{"compound": "In2GaAlAs4", "space_group": "R3m", "method": "HSE06 hybrid DFT", "formation energy from the elements [eV/atom]": -0.43}
{"compound": "AsSeTa", "space_group": "Pbcm", "method": "HSE06 hybrid DFT", "formation energy from the elements [eV/atom]": -0.49}
{"compound": "MnTi₃", "space_group": "Immm", "method": "HSE06 hybrid DFT", "formation energy from the elements [eV/atom]": 0.19}
{"compound": "MgPb₂S₃SeSn", "space_group": "Pm", "method": "BLYP", "remark": "doubtful: this method may have relaxed the cell to another structure than the given one", "formation energy from the elements [eV/atom]": -0.73}
{"compound": "AgS₂SeSrY", "space_group": "Cmcm", "method": "PET-OMAD-S (machine-learned potential)", "formation energy from the elements [eV/atom]": -1.61}
{"compound": "Pt₂Si", "space_group": "P6̄2m", "method": "MACE-MPA-0 (machine-learned potential)", "formation energy from the elements [eV/atom]": -0.62, "measured": "Pt2Si (I4/mmm): formation enthalpy -213.4 kJ/mol, or -0.73719 eV/atom"}
{"compound": "Cu₂In", "space_group": "Cmcm", "method": "PBEsol+D3", "remark": "doubtful: it includes the strain energy of another functional's geometry", "formation energy from the elements [eV/atom]": -0.01, "measured": "Cu2In (η, P63/mmc): formation enthalpy -24 kJ/mol"}
{"compound": "AsSb3Se4Te2", "space_group": "R3m", "method": "HSE06 hybrid DFT", "remark": "doubtful: it includes the strain energy of another functional's geometry", "formation energy from the elements [eV/atom]": -0.11}
{"compound": "Sr3Cu2AgAs3", "space_group": "R32", "method": "BEEF-vdW", "formation energy from the elements [eV/atom]": -0.77}
{"compound": "MgScNO", "space_group": "Pmma", "method": "DFT (PBEsol)", "formation energy from the elements [eV/atom]": -2.28}
{"compound": "Mo₄Nb₃W", "space_group": "P4/mmm", "method": "PET-MAD-S 1.6 (machine-learned potential)", "formation energy from the elements [eV/atom]": -0.08}
{"compound": "YPd5Sb", "space_group": "P4/mmm", "method": "r2SCAN meta-GGA", "formation energy from the elements [eV/atom]": -0.72}
{"compound": "MgSnZr₂", "space_group": "P4/mmm", "method": "DFT (PBEsol)", "formation energy from the elements [eV/atom]": -0.35}
{"compound": "KHI2", "space_group": "I4/mcm", "method": "vdW-DF3-opt1", "formation energy from the elements [eV/atom]": -1.02}
{"compound": "Hg₅Mg₃S₆Se₂", "space_group": "P3m1", "method": "HSE06 hybrid DFT", "remark": "doubtful: it includes the strain energy of another functional's geometry", "formation energy from the elements [eV/atom]": -0.70}
{"compound": "CsRb3Ca4As2Sb2", "space_group": "I4mm", "method": "r2SCAN+SOC", "formation energy from the elements [eV/atom]": -1.02}
{"compound": "C₅HfMo₂Si₂", "space_group": "R3m", "method": "DFT (PBEsol)", "formation energy from the elements [eV/atom]": 0.24}
{"compound": "As₆Ca₄NbTa", "space_group": "C2", "method": "optB88-vdW", "formation energy from the elements [eV/atom]": -0.82}
{"compound": "AsCuY", "space_group": "P6₃/mmc", "method": "HSE06 hybrid DFT", "remark": "doubtful: it includes the strain energy of another functional's geometry", "formation energy from the elements [eV/atom]": -1.03}
{"compound": "Ti2NbAl3", "space_group": "Cmmm", "method": "PET-MAD-S 1.6 (machine-learned potential)", "formation energy from the elements [eV/atom]": -0.42}
{"compound": "AgMg₂Pt", "space_group": "Fm3̄m", "method": "BEEF-vdW", "formation energy from the elements [eV/atom]": -0.57}
{"compound": "Ca2TlIO6", "space_group": "R3", "method": "BLYP", "remark": "doubtful: it includes the strain energy of another functional's geometry", "formation energy from the elements [eV/atom]": -1.51}
{"compound": "Cs₂H₄Mg", "space_group": "I4/mmm", "method": "DFT-LDA", "formation energy from the elements [eV/atom]": -0.40}
{"compound": "Mg2Au3Sb", "space_group": "P-3m1", "method": "DFT (PBEsol)", "formation energy from the elements [eV/atom]": -0.36}
{"compound": "Ru₃V", "space_group": "Pm3̄m", "method": "optB88-vdW", "formation energy from the elements [eV/atom]": -0.09}
{"compound": "AgBr₂Rb₃", "space_group": "I4/mmm", "method": "r2SCAN meta-GGA", "formation energy from the elements [eV/atom]": -1.31}
{"compound": "Ag₅MgSr", "space_group": "I4̄m2", "method": "PET-OMat-S (machine-learned potential)", "formation energy from the elements [eV/atom]": -0.23}
{"compound": "Ag₂Mg₆Pd", "space_group": "P3̄m1", "method": "MACE-MPA-0 (machine-learned potential)", "formation energy from the elements [eV/atom]": -0.27}
{"compound": "Ag2Cu2Al7In", "space_group": "Fmm2", "method": "HSE06 hybrid DFT", "formation energy from the elements [eV/atom]": -0.05}
{"compound": "Al₄As₂InP₃", "space_group": "R3m", "method": "DFT (PBEsol)", "formation energy from the elements [eV/atom]": -0.44}
{"compound": "SiW", "space_group": "P2₁3", "method": "DFT (PBEsol)", "formation energy from the elements [eV/atom]": -0.27}
{"compound": "CdRb₂Sb₂Zn", "space_group": "P6̄m2", "method": "PET-MAD-S 1.6+D3(BJ) (machine-learned potential)", "formation energy from the elements [eV/atom]": -0.49}